[LAK] cubic zinc sulfide: hole conductivity effective mass (directional harmonic mean) = 0.441 m_0; vs measured: hole mass = 0.59 m_e (zincblende, 300 K)